Simulation summary

crystal & case & theory & remark & (-1/-2) charge transition level above the VBM of Si$_{0.75}$Ge$_{0.25}$ [eV] \\
\hline
V_Si near the interface of SiO$_2$ on strain-relaxed Si$_{0.75}$Ge$_{0.25}$(001) & 3.8 Å into the Si0.75Ge0.25 from interface 1, at a site bonded to 1 Ge + 3 Si & TASK & one site in one model; one charge is only metastable; includes a wider rearrangement of the stack; the carrier is trapped on other atoms nearby; its rebonding leaves an atom further out short of a bond; the defect moves or rebonds away from this site; not converged with the cell's size; the same calculation in HSE06 missed its lab check & 1.05 \\